With rev-vdW-DF2, we obtain for COOH* dissociation to CO2* + H* on the Al3Sc(111) surface exposing both Al and Sc (remark: not checked against measurements) a reaction energy (each species adsorbed separately) of -0.86 eV.
With PBE0-D3(BJ)/SMD//B3LYP-D4, we obtain for the aqueous-phase hydrolysis of the Si-O linkage by water in the Si(OSiH3)(OH)2-OSiH3 cluster representing SiO2 (neat H₂O, associative path, 3 added explicit H₂O) (remark: this method missed its lab check; the change with temperature is unreliable) a log10 of the Eyring rate per bond in s⁻¹ (80 °C, in pure water) of -1.5 and a log10 of the Eyring rate per bond in s⁻¹ (160 °C, in pure water) of -0.8.
With HSE06 on r2SCAN geometries, we obtain for an O atom (bonded to 2 In and 2 Zn at 2.00 to 2.21 Å) in amorphous In-Ga-Zn-O (In:Ga:Zn = 5:1:6) (melt-quench model no. 4, without defects) (remark: such values missed their lab check; a learned potential made the glass; the sign means little, as η is near 1) a quadrupole coupling C_Q of ¹⁷O of 2.41 MHz.
Calculations on the 180° domain wall on (010) in polar orthorhombic (Pca21) Hf0.5Zr0.5O2 (with the tetragonal pattern kept and the polar layers in register, cations ordered in planes that alternate along b) with HSE06 on r2SCAN+rVV10 geometries (remark: not checked against measurements) yield a theoretical band gap (of a single domain, on the supercell's k-mesh) of 5.69 eV, a theoretical band gap (with the walls, on the supercell's k-mesh) of 5.56 eV, a valence band edge relative to a single domain's of 0.14 eV and a conduction band edge relative to a single domain's of 0.01 eV.
With rev-vdW-DF2, we obtain for the elementary step Si3H8* → SiH3SiHSiH3* + H* on the Si termination of tetragonal MoSi2(112) at 12.1 nm⁻² O precoverage (cell cross-section 1.24 nm^2) (remark: this method missed its lab check on clean surfaces' barriers; the surface itself rearranges; the layer has a lower arrangement that the search missed; may include a further rebuilding of the surface) an activation barrier from the adsorbed reactant of 1.23 eV and a reverse activation barrier from the separately adsorbed products of 1.58 eV.
Calculations on the gas-phase ion-pair formation e⁻ + Zn(dmae) → Zn⁺ + dmae⁻ + e⁻ (dmae: 2-dimethylaminoethoxo) with PBE0-D3(BJ)//ωB97X-D3(BJ) (remark: not checked against measurements) yield a thermochemical threshold energy at 0 K of 9.27 eV.
Calculations on the reaction SiHCl3(g) + H* → SiHCl2* + HCl(g) (exchange with a surface group; the two bonds swap partners) at a surface Si atom that is rebonded to a step on H-terminated Si(001)-(2×1) stepped surface whose SB step edges are rebonded (periodic surface cell, 4.73 nm²) with ωB97M-V//r2SCAN+rVV10 (remark: not checked against measurements) yield an activation barrier (from the adsorbed state) of 2.12 eV, a transition-state energy (relative to the separated reactants) of 1.67 eV, a reverse barrier (from the adsorbed products) of 1.43 eV and an overall barrier (largest rise from any state to a later one, desorption included) of 2.12 eV.
With DFT (r2SCAN), we obtain for WSi2 [I4/mmm] (C11b structure, in tension along [100], other stresses relaxed) a distance between the Si-Si neighbours that the load stretches most (at 12.5% tensile strain) of 2.732 Å.
Calculations on the band of the symmetric C-H stretch of CH3 bonded to O (3 modes per cell) at the reacting site after the step N-H* + Hf(OMe)4 → N-Hf(OMe)3* + MeOH on β-Si3N4(0001) with NH2 and NH coverages of 6.0 and 6.0 nm⁻² (supercell cross-section 1.5 nm²) with DFT (PBEsol) (remark: not checked against measurements; the product may have lower forms) yield an infrared intensity (per cell, field normal to the surface) of 110 km/mol.
With LAK, we obtain for ScCd7 [Cmcm, No. 63] (r2SCAN-relaxed structure, a < c < b) a ballistic conductance per area (across the (111) plane) of 0.420 ×10¹⁵ S/m².
Calculations on an isolated neutral Zn–Re atom pair (different orbitals for different spins, lowest state found) with scalar-relativistic r2SCAN yield an expectation value of S² (1.4 Å apart) of 3.79, an expectation value of S² (1.5 Å apart) of 3.80, an expectation value of S² (1.6 Å apart) of 3.81, an expectation value of S² (1.8 Å apart) of 3.85, an expectation value of S² (2 Å apart) of 8.82 and an expectation value of S² (2.2 Å apart) of 8.84.
With HSE06-D3(BJ)//r2SCAN+rVV10, we obtain for the reaction [C2H2N3]H* + MoCl5 → [C2H2N3]MoCl4* + HCl at a full inhibitor layer of 1,2,4-triazole (bound by triazole + OH* → C2H2N3* + H2O; 2.7 per nm²) on a-Al2O3 with an OH site density of 7.2 sites/nm² (simulation cell cross-section 1.11 nm²) (remark: not checked against measurements; one patch of a glass that a learned potential made; the slab has a lower form) a transition-state energy (relative to the separated reactants) of 1.23 eV, an activation barrier (from the adsorbed state) of 2.99 eV and a reaction energy (from the separated reactants to the separated products) of 0.85 eV.
Calculations on the reaction O-H* + HfCp(NMe2)3 → O-Hf(C5H5)(NMe2)2* + HNMe2 (first ligand exchange) on hydroxylated monoclinic HfO2(-111), with 2.3 terminal OH and 2.3 bridging OH per nm² (1.31 nm² cell) with HSE06-D3(BJ)//r2SCAN+rVV10 (remark: r2SCAN+rVV10 missed its lab check on barriers; a barrierless path may exist; a higher saddle may lie on the way; a lower path may exist; includes a rearrangement after desorption) yield an overall barrier (largest rise from any state to a later one, desorption included) of 0.04 eV.
Calculations on the etch step *CoCl + *Cl → CoCl2(g) (the Co is an adatom, and takes Cl from the terrace) on (0001) surface of cobalt carrying 1.2 Cl per nm² on the terrace (0.84 nm^2 surface supercell) with rev-vdW-DF2//r2SCAN+rVV10 (remark: not checked against measurements; a higher saddle may lie on the way) yield an activation barrier of 0.38 eV and a reverse barrier (from the adsorbed products) of 0.31 eV.
With harmonic transition-state theory on optB88-vdW//rev-vdW-DF2, we obtain for the reaction PO* → O* + P* on Al-terminated Al3Ta(110) (remark: the same calculation in rev-vdW-DF2 missed its lab check on barriers; the saddle is mainly another motion than the bond's breaking) a log10 of the forward rate constant in s⁻¹ (200 °C) of 10.6, a log10 of the forward rate constant in s⁻¹ (300 °C) of 11.0, a log10 of the forward rate constant in s⁻¹ (400 °C) of 11.2 and a log10 of the backward rate constant in s⁻¹ (300 °C, per site at unit coverages) of -2.4.
Calculations on an O atom (bonded to 1 In, 1 Ga and 1 Zn; to 1 In, 1 Ga and 2 Zn without the defect; 2.40 Å from the defect) at an O vacancy holding two H (charge 0; as two H on metals; the missing O was bonded to 1 In, 1 Ga and 1 Zn; nearest metals Ga at 1.9 Å, Zn at 2.3 Å, In at 2.5 Å, Ga at 2.8 Å and Ga at 3.1 Å) in amorphous-phase InGaZnO4 with HSE06 on r2SCAN geometries (remark: such values missed their lab check; a learned potential made the glass; includes a lasting rearrangement of the glass) yield a quadrupole coupling C_Q of ¹⁷O of 5.47 MHz.
With PBEsol + Boltzmann transport with a constant mean free path, we obtain for PtTe [R-3m, No. 166] (DFT-r2SCAN optimised crystal structure) (remark: not checked against measurements; without dispersion, so weakly bound layers or chains may lie too far apart) a transverse orbital magnetoresistance Δρ/ρ (averaged over three axes, with field times mean free path at 100 T nm) of 0.82 %, a transverse orbital magnetoresistance Δρ/ρ (averaged over three axes, with field times mean free path at 1000 T nm) of 25 %, a longitudinal orbital magnetoresistance Δρ/ρ (averaged over three axes, with field times mean free path at 100 T nm) of 0.60 % and a longitudinal orbital magnetoresistance Δρ/ρ (averaged over three axes, with field times mean free path at 1000 T nm) of 22 %.
With r2SCAN + spin-orbit coupling + Boltzmann transport with a constant mean free path, we obtain for Hf4NiP [P4/mcc, No. 124] (DFT-r2SCAN optimised crystal structure) (remark: the same calculation in r2SCAN missed its lab check) an apparent carrier density from the size of the mean Hall coefficient at 295 K of 2.48 ×10²² cm⁻³ and a Hall mobility at 295 K per nm of mean free path of 1.31 cm²/(V s).
Calculations on an isolated pair of neutral O and Ba atoms (lowest electronic state found, positive if the Ba end is positive) with scalar-relativistic r2SCAN yield a dipole moment (0.2 Å apart) of 3.21 D, a dipole moment (0.25 Å apart) of 2.48 D, a dipole moment (0.3 Å apart) of 4.05 D, a dipole moment (0.35 Å apart) of 2.64 D, a dipole moment (0.4 Å apart) of -0.58 D and a dipole moment (0.45 Å apart) of 0.46 D.
Calculations on the gas-phase dissociation InMe3(NCMe)⁺ → InMe3⁺ + MeCN (NCMe: acetonitrile) with ωB97M-V//ωB97X-D3(BJ) (remark: not checked against measurements) yield a dissociation energy at 0 K of 1.30 eV.
Calculations on the gas-phase dissociative ionization e⁻ + Pd(allyl)(NH2) → Pd(NH2)⁺ + allyl + 2 e⁻ with PBE0-D3(BJ)//ωB97X-D3(BJ) (remark: not checked against measurements) yield a thermochemical threshold energy at 0 K of 10.37 eV.
Calculations on the Ir/TiN/Ir trilayer of fcc Ir(111) and N-terminated rock-salt TiN(111), 7 atomic planes thick (stacking sequence from the bottom, 16:13:16 surface-cell match, coherency strain at most 0.5%, relative azimuthal rotation of close-packed rows between neighbours 14° then 14°, twin relationship between the leads) with DFT (r2SCAN) (remark: an idealized interface; a lower structure may exist) yield an interlayer spacing (between the TiN and the upper Ir) of 1.87 Å, a shortest N-Ir distance (between the TiN and the upper Ir) of 1.98 Å and a shortest Ti-Ir distance (between the TiN and the upper Ir) of 2.95 Å.
With ωB97M-V//ωB97X-D3(BJ), we obtain for the gas-phase dissociation SnMe2(vinyl)⁺ → SnMe2⁺ + C2H3 (remark: not checked against measurements) a dissociation energy at 0 K of 3.41 eV.
With B2GP-PLYP-D3(BJ)//ωB97X-D3(BJ), we obtain for dissociative ionization of gas-phase CrF3 by electron impact to give CrF2⁺ + F + 2e⁻ (remark: not checked against measurements) a thermochemical threshold energy at 0 K of 14.35 eV.
With PBEsol ΔSCF on r2SCAN+rVV10 geometries, we obtain for a C atom (in C6H13S; bonded to 3 H and C) of reacted HexSH (split into C6H13S (on Mo) and H (on Mo)) on adsorbate-free Mo (110) facet (adsorbate coverage of 0.89 per nm²) (remark: its lab check passed, but had no case like this; other products may be lower) a core-level C 1s binding energy (from the Fermi level, calibrated to one measured line) of 284.64 eV.
Calculations on Mg on the Y site (MgY) in trigonal yttrium oxyfluoride with r2SCAN with HSE06 band edges (remark: this method missed its lab check) yield a lowest stable charge of -1 e.
With DFT (PBEsol), we obtain for a kink in the A-type step on the (111) surface of copper [Fm-3m, No. 225] (average over 10-fold coordinated Cu atoms (neighbors within 3.03 Å) on unreconstructed vicinal (15 13 23) with 8.3 Å wide terraces and 11.4 Å between kinks) an outward displacement from the bulk site (normal to the vicinal surface) of 0.05 Å, a mean change in its bond lengths from the bulk of 0.0 % and a centre of its occupied d states (relative to the Fermi level) of -2.67 eV.
With optB88-vdW//rev-vdW-DF2, we obtain for the reaction Ti(cyclo[CCHCHCHCHCH])* → Ti* + cyclo[CCHCHCHCHCH]* on Si-terminated C49-TiSi2(021) (axes a < c < b) (remark: the same calculation in rev-vdW-DF2 missed its lab check) an activation barrier from the adsorbed reactant of 1.95 eV.
With ωB97M-V/C-PCM//B3LYP-D4, we obtain for Ga-P bond breaking by acid hydrolysis (H3O⁺, aqueous) in the Ga(OH)2(H2O)-PH2 cluster model of GaP (with 3 extra water molecules treated explicitly, 1 mol L⁻¹ etchant, via hydrolysis) (remark: this method missed its lab check; in ωB97M-V/SMD it lies below a neighboring minimum, so is no barrier from that side; includes the metal's uptake of water; the metal may hold too few waters) a Gibbs energy of the second transition state relative to the separated reactants (Ga-P breaks, 25 °C) of -10.6 kJ/mol.
With BEEF-vdW on rev-vdW-DF2 geometries, we obtain for an ordered monolayer of the amine C10H6F17N (R-NH2 → RNH2*, R = 1H,1H,2H,2H-perfluorodecyl) on pristine Cu2O(111) (remark: not checked against measurements; a non-stoichiometric surface may be more stable; a small difference, which magnifies errors; at one density or more, includes a rearrangement of the surface; at one density or more, the reference surface relaxed to a lower form) a reaction energy per added molecule (on going from 1.61 to 2.15 per nm², negative if favourable) of -1.9 eV.
Calculations on an O atom (bonded to 1 Ga and 2 Zn at 1.81 to 1.93 Å) in amorphous In-Ga-Zn-O (In:Ga:Zn = 1:3:6) (melt-quench model no. 1, without defects) with DFT (r2SCAN) (remark: such values missed their lab check; a learned potential made the glass) yield a quadrupole coupling C_Q of ¹⁷O of 5.11 MHz and a field-gradient asymmetry η of 0.42.
Calculations on the gas-phase dissociative electron attachment e⁻ + AlCl(PH3) → AlCl⁻ + PH3 with PBE0-D3(BJ)//ωB97X-D3(BJ) (remark: not checked against measurements) yield a thermochemical threshold energy at 0 K of -0.10 eV.